First-principles data

Crystal	Symmetry	Case	Functional	Remark	Result
pre-reaction complex of the gas-phase oxidative addition Co(CO)₂(NO) + HCl → CoHCl(CO)₂(NO)	-	multiplicity = 1	PBE0-D3(BJ)//ωB97X-D3(BJ)	not checked against measurements; spin-contaminated	relative enthalpy ΔH at 298 K (isolated reactants taken as zero) 12.4 kJ mol⁻¹
SiH4 adsorbed on fluorinated MgO(111), with 13.1 bridging F per nm²	-	molecular adsorption, coverage 1.09 nm⁻²	rev-vdW-DF2//r2SCAN+rVV10	not checked against measurements	E_ads (negative for stable adsorption) -0.15 eV
gas-phase reaction CHCF → CHC + F	-	-	a collision-limit estimate on ωB97M-V//PBE0-D3(BJ) with Lindemann falloff	not checked against measurements	log10 of the upper-bound rate coefficient in s⁻¹ (300 °C, 100 Pa N₂ buffer gas) -36.9
Ge	Fd-3m	interstitial Cu at the intrinsic stacking fault on (111), charge +1	HSE06 on r2SCAN geometries (VASP)	not checked against measurements	segregation energy for the most stable site in the planar fault, with negative values meaning binding -0.117 eV
Zn-substituted polar orthorhombic ZrO₂ with Zn on 3.12% of cation sites and 1.56% of the O sites vacant to compensate it	-	(001) film with εxx = εyy = -2% in the film plane, one quasirandom Zr₃₁ZnO₆₃ supercell, monodomain, index 1 for the long axis, index 3 for the polarization direction relative to fluorite	LDA	not checked against measurements	stiffness matrix element C11 429 GPa; stiffness matrix element C22 376 GPa; stiffness matrix element C33 402 GPa; stiffness matrix element C23 150 GPa; stiffness matrix element C13 146 GPa; stiffness matrix element C12 201 GPa
anatase TiO₂ co-doped with 1 Zn and 2 Ta on Ti sites per 8 formula units	-	stress-free Cm structure, most stable atomic arrangement found	HSE06 on r2SCAN+rVV10 geometries	not checked against measurements	computed energy gap 3.64 eV
F on O's site in amorphous Ga-Zn oxide (Ga:Zn = 2:1)	-	at an O site originally bonded to Ga at 1.80 Å, Ga at 1.84 Å, Zn at 2.13 Å	HSE	a learned potential made the glass; not checked against measurements; one site in one model; the ion has left its site, so it's more like an interstitial near a neutral vacancy	(+/-) charge transition level below the CBM -0.14 eV
gaseous SiMe3(OMe)⁺	-	doublet, cation of: methoxytrimethylsilane	ωB97X-D3(BJ)	-	E_ZPE 4.128 eV
an adatom of Ag on free-standing monolayer 2H-WS2	-	-	r2SCAN+rVV10	not checked against measurements	ΔHf(q = 0) vs fcc Ag 2.45 eV
gaseous WO2	-	name: tungsten dioxide	CCSD(T)//ωB97X-D3(BJ)	not checked against measurements; spin-contaminated	electron affinity E(optimized neutral) − E(optimized anion) 2.07 eV; first VDE of the corresponding monoanion 2.26 eV
Ru(101̄5) with adsorbed HCO	-	-	r2SCAN+rVV10//rev-vdW-DF2	the same calculation in rev-vdW-DF2 missed its lab check	formation energy relative to CH₄(g), H₂O(g) and H₂(g) 0.65 eV
TiC(100) (clean surface)	-	MoO2Cl2 adsorbed, supercell area of 1.21 nm²	r2SCAN+rVV10	-	minimum Mo(molecule)–C(surface) distance 1.89 Å; minimum O(molecule)–Ti(surface) distance 2.00 Å; minimum Cl(molecule)–Ti(surface) distance 2.55 Å; relative lengthening of the molecule's most elongated Mo-Cl bond upon adsorption 10 %; Bader charge of the adsorbate -1.05 e
ordinary Si-Si bond close to the interface of SiO₂ with Si₀.₇₅Ge₀.₂₅(001) coherently strained to Si	-	1.6 Å into the Si0.75Ge0.25 from interface 1, total charge 0, reaction: Si-Si + NH3 → Si-NH2 + H-Si	HSE06 + transition-state theory with a kT/h prefactor	one path at one site in one model; the bonds that change differ from those named; the start differs between HSE06 and r2SCAN; not checked against measurements	log10(kf/s⁻¹) with zero-point energy correction at 125 °C -18.4; log10(kf/s⁻¹) with zero-point energy correction at 400 °C -5.4
gaseous BCl(NH3)⁻	-	doublet, in loosely held pieces, anion of: amminechloroboron	ωB97X-D3(BJ)	the ion is at best metastable	Hirshfeld charge of the boron atom -0.49 e; Hirshfeld charge of the chlorine atom -0.71 e; Hirshfeld spin density on B 0.85; Hirshfeld spin density on Cl 0.00
AlMe3 adsorbed on α-cristobalite SiO2(101) with 4.9 single silanols per nm²	-	molecular adsorption, coverage 0.61 nm⁻²	RPA+rSE@PBEsol//r2SCAN+rVV10	not checked against measurements; counts from the monomer, though the vapour can be largely dimers	E_ads (negative for stable adsorption) -1.04 eV
gaseous tin tetraiodide (SnI4)	-	I atom (bonded to Sn; one of 4 alike), isolated gas-phase molecule	r2SCAN+rVV10	-	bond distance R(I–Sn) 2.68 Å